rev-vdW-DF2 run on CH₃C(C)CCH₂* + O* → CH₃C(C)CCH* + OH* on Ru(0001) (remark: not checked against measurements) finished: reaction energy with each species adsorbed separately = 0.41 eV
RPBE//rev-vdW-DF2 run on BH(ads) → B(ads) + H(ads) on Mo(110) at 8.0 nm⁻² O precoverage, 1.12 nm² cell (remark: not checked against measurements) finished: reaction energy with each species adsorbed separately = 0.22 eV